Computed values

Compound & Symmetry & Case & Theory & Remark & Result & measured \\
\hline
HfSn3S8 & P3m1 & - & r²SCAN+D3(BJ) & - & harmonic mean of the directional hole effective masses 1.282 m_e & - \\
Cu$_3$AgO$_4$ & Pmmm & - & HSE06 & doubtful: it includes the strain energy of another functional's geometry & ΔE$_f$ -0.24 eV atom⁻¹ & - \\
stannite Cu2HgGeS4 & I-42m & +2% biaxial strain in the (100) plane & HSE06 & - & calculated band gap 1.13 eV & unstrained Cu2HgGeS4 (high-temperature orthorhombic, Pmn21): band gap = 1.6 eV \\
LuSeO3F & P-1 & - & AK13 & - & calculated E$_g$^dir 5.011 eV & - \\
Zn2LuSbO6 & C2/m & - & r2SCAN & doubtful & harmonic mean of the directional hole effective masses 1.354 m_e & - \\
Hf2CrZn & P4/mmm & - & PBEsol & - & C$_{13}$ 106.0 GPa; C$_{33}$ 163.0 GPa; C$_{44}$ 49.34 GPa; Poisson's ratio ν$_H$ in the Hill approximation 0.335; isotropic aggregate V$_P$ 4.138 km s⁻¹; transverse sound velocity v$_t$ of the polycrystalline aggregate 2.062 km s⁻¹ & - \\
URuGa & P$\bar{6}$2m & - & AM05 & - & DOS within ~0.2 eV of E$_F$ 1.839 states/eV per atom; spin polarization near E$_F$ 49.51 %; largest atomic spin magnetic moment 1.321 μB & - \\
FeCo3Pd4Ni6 & Pm & - & r2SCAN & - & density 9.836 g/cc; mean nearest-neighbor separation 2.493 Å; a 4.478 Å; b lattice parameter 2.614 Å; unit-cell parameter c 14.67 Å; interaxial angle β in the conventional cell 96.51 ° & - \\
LiTiNO & Pmmn & - & RPA@r²SCAN & doubtful: it includes the strain energy of another functional's geometry & ΔE$_f$ -2.13 eV atom⁻¹ & - \\
Ba$_4$PdCuZn$_2$ & P$\bar{6}$m2 & - & r²SCAN+D3(BJ) & - & lowest zone-center optical phonon frequency (negative if imaginary) 11.81 cm-1 & - \\
K5H4Br & R-3m & - & PBEsol & - & lowest zone-center optical phonon frequency (negative if imaginary) 42.05 cm-1 & - \\
Sr2CaIrS6 & P21/c & - & r2SCAN & - & ΔE$_f$ -1.43 eV atom⁻¹ & - \\
AlNbO4 & P21212 & -1% biaxial strain in the (100) plane & DSH & - & calculated E$_g$^dir 4.845 eV & - \\
Mg4La4BiP3O2 & Amm2 & - & PBEsol & - & DOS within ~0.4 eV of E$_F$ 0.468 states/eV per atom; arithmetic mean of the Voigt and Reuss shear moduli 51.83 GPa; VRH-averaged elastic modulus E 128.7 GPa; Poisson's ratio ν$_H$ in the Hill approximation 0.241; isotropic aggregate V$_P$ 5.117 km s⁻¹; transverse sound velocity v$_t$ of the polycrystalline aggregate 2.989 km s⁻¹ & - \\
In$_4$GeSb$_2$Te & I$\bar{4}$2m & - & SG4 & - & ΔE$_f$ -0.03 eV atom⁻¹ & - \\
Al3B3N3SbP2 & P31m & - & PBEsol & - & strong optical absorption onset E$_{onset}$ at 10 μm⁻¹ 2.444 eV; power reflection coefficient at 589 nm 29.81 %; real refractive index (589 nm) 3.401; k (589 nm) 0.116; real refractive index (193 nm) 2.721; k (193 nm) 1.961 & - \\